Computed values

## titanium tantalum nitride Ti₅Ta₃N₈ (space group Im3̄m), neutral N vacancy
r²SCAN results
change of the net moment by a vacancy: 0.00 μB

## YScMg₁₄ intermetallic (space group F4̄3m)
r²SCAN results
remark: the magnetic order is undecided
magnetic moment: 0.00 μB per atom

## potassium tantalum vanadium nitride K₂TaVN₄ (space group Pbca)
HSE06 results
calculated band gap: 2.22 eV

## rubidium molybdenum oxide RbMo₂O₄ (space group P2₁/m)
r²SCAN results
bulk modulus: 94 GPa

## calcium silver silicide Ca₃AgSi₃ (space group Imm2)
r²SCAN results
formation energy: -0.49 eV per atom

## Al (space group Pm), spin-paired calculation
r²SCAN results
calculated band gap: 0.00 eV
experiment: Al (Fm-3m): band gap 0 eV (a metal, no gap)

## Bi₁₅NdOSbSe₁₀ (001) surface (space group Pm)
r²SCAN results
adsorption energy of whole H2O in r2SCAN: -0.21 eV

## KVN2 (space group R3)
HSE06 results
calculated least direct gap: 1.79 eV